First-principles data

Q: What does B2GP-PLYP-D3(BJ)//ωB97X-D3(BJ) give for the reaction BCl(OH)(g) + e⁻ → BCl(g) + OH⁺(g) + 2e⁻ (remark: not checked against measurements)?
A: The thermochemical threshold energy at 0 K is 17.63 eV.

Task: estimate the RPBE//rev-vdW-DF2 result for the reaction 3 IrSi(s) + SiH3Cl(g) → 3/4 Ir4Si5(s) + 1/4 SiCl4(g) + 3/2 H2(g) (remark: not checked against measurements).
Answer: electronic reaction energy -0.40 eV, reaction free energy with each gas at 1 bar (200 °C) -0.66 eV, reaction free energy with each gas at 1 bar (300 °C) -0.70 eV and reaction free energy with each gas at 1 bar (400 °C) -0.75 eV

Q: What does DFT-r2SCAN give for an In atom (bonded to 6 O; 3.35 Å from the defect) at an O vacancy (charge +2; the missing O was bonded to 1 In, 1 Ga and 2 Zn; nearest metals Zn at 2.0 Å, Zn at 2.3 Å, In at 2.6 Å, Ga at 2.9 Å and Ga at 3.2 Å) in amorphous 5:1:3 indium-gallium-zinc oxide (remark: such values missed their lab check, which had only other elements; a learned potential made the glass; includes a lasting rearrangement of the glass)?
A: The quadrupole coupling C_Q of ¹¹⁵In is -209 MHz and the field-gradient asymmetry η is 0.70.

Task: estimate the LAK on r2SCAN geometries result for an H atom (neighbours Zn at 1.71 Å (which has 4 O), Zn at 2.13 Å (4 O); nearest O at 2.48 and 2.51 Å) with the most spin in its sphere at interstitial H (charge 0; as H on metal; nearest metals Zn at 1.7 Å, Zn at 2.1 Å, Zn at 2.5 Å, Zn at 2.8 Å and Zn at 3.1 Å) in amorphous oxide of In and Zn in the atomic ratio 1:3 (remark: a learned potential made the glass; the structure isn't a minimum in HSE06; this form is never the stable one in HSE06).
Answer: isotropic ¹H hyperfine coupling 763 MHz, principal ¹H hyperfine value (smallest in size) 762 MHz, principal ¹H hyperfine value (middle in size) 764 MHz and principal ¹H hyperfine value (largest in size) 764 MHz

Task: estimate the DFT-PBEsol result for a zb-Al$_{0.67}$Sc$_{0.33}$N supercell whose cation sublattice is 8.33% magnesium and whose anion sublattice is 8.33% oxygen (stress-free, one quasi-random Al28Sc16Mg4N44O4 cell) (remark: not checked against measurements).
Answer: lattice constant a 4.552 Å

Q: What does r2SCAN+rVV10//rev-vdW-DF2 give for Al(CH$_{3}$CH(CH$_{2}$)CH$_{3}$)(Me-amd)_ad → Al(Me-amd)_ad + CH$_{3}$CH(CH$_{2}$)CH$_{3}$_ad on an Al$_{3}$Sc(111) slab with a mixed Al/Sc top layer (Me-amd: N,N'-dimethylacetamidinate) (remark: the same calculation in rev-vdW-DF2 missed its lab check)?
A: The activation barrier from the adsorbed reactant is 1.24 eV.

Task: estimate the r2SCAN+rVV10 result for the etch step (*O)3Si(OCH3) + HF(g) → (*O)3SiF + CH3OH(g) (HF replacing OCH3) on hydroxylated α-cristobalite SiO$_{2}$(101) (4.9 OH/nm², single silanols) (1.63 nm² cell) (remark: not checked against measurements).
Answer: adsorption energy before reaction (negative if bound) -0.77 eV, reaction energy (from the separated reactants to the separated products) -0.28 eV, reaction energy (from the separated reactants to the adsorbed products, before desorption) -0.91 eV and desorption energy of the gaseous product 0.62 eV

Task: estimate the r2SCAN+rVV10 result for pseudomorphic Nb/Au(111) (2 monolayers).
Answer: work function 4.69 eV, shortest distance from the first layer to substrate Au 2.87 Å, Bader charge per atom of the first layer 0.45 e, magnitude of the top layer's Hirshfeld spin moment per atom 0.00 μB and top layer's d-band centre relative to the Fermi level 0.88 eV

Task: estimate the ωB97X-D3(BJ) result for gaseous NbF5(PH3)⁻ (doublet, anion of: pentafluoro(phosphine)niobium).
Answer: Hirshfeld charge on the Nb atom 0.68 e, least positive Hirshfeld charge on one F atom -0.40 e, most positive Hirshfeld charge on one F atom -0.33 e, Hirshfeld charge on the phosphine ligand 0.13 e, Hirshfeld spin population on the Nb atom 0.77 and lowest Hirshfeld spin population on one F atom 0.00

Task: estimate the r2SCAN+rVV10 result for wurtzite ZnO with Ca on 8.33% of the cation sites ((0001) film at 0% biaxial strain, one quasi-random Zn44Ca4O48 cell) (remark: not checked against measurements).
Answer: electromechanical coupling kt² 12.5 %

Q: What does r2SCAN+rVV10 give for the reaction RuO4 → RuO3* + O* at a full inhibitor layer of pivalic acid (bound by tBuCOOH → C5H9O2* + ½ H2; 3.8 per nm²), less one molecule per cell, on bare (0001) face of ruthenium (1.57 nm² cell) (remark: not checked against measurements; an unconfirmed saddle; other bonds change too)?
A: The transition-state energy (relative to the separated reactants) is -5.43 eV and the shift of the transition-state energy by the inhibitor (inhibited less uninhibited surface, each at its best site) is -0.17 eV.

Task: estimate the DFT-r2SCAN result for an In atom (bonded to 5 O and 1 H; to 5 O without the defect; 2.03 Å from the defect) at interstitial H (charge -1; as H on metal; nearest metals Ga at 1.7 Å, In at 2.0 Å, In at 2.4 Å, In at 3.2 Å and Ga at 3.4 Å) in a-InGaZnO$_{4}$ at a low density of 4.75 g/cm³ (remark: such values missed their lab check, which had only other elements; a learned potential made the glass; usually not the lowest form at this charge; the sign means little, as η is near 1).
Answer: quadrupole coupling C_Q of ¹¹⁵In 147 MHz and field-gradient asymmetry η 1